SnGa₃Pt₄Ba₂ (No. 115) by r²SCAN -> lightness (L*) 84, color coordinate a* -4, b* value 18, C*_ab 18
Os₂NaRbO₈ (No. 12) by r²SCAN -> electron DOS effective mass 7.9 m_e, effective density of states in the conduction band at room temperature 5.6e+20 cm⁻³, energy difference from the first conduction band to the next with the same spin 0.02 eV, effective mass of holes 32 m_e, density of states effective mass of holes 17 m_e, effective valence band density of states (300 K) 1.7e+21 cm⁻³